Simulation summary

Hf3Cu4Ge2 (P-62m), neutral Cu vacancy, site 1a at 0 0 0, Cu-rich by r2SCAN meta-GGA => formation energy before relaxation 1.46 eV, change in total magnetization 0.0 μ_B
TiNiP (Pnma), neutral P vacancy, P-rich by r2SCAN meta-GGA => E_f 3.75 eV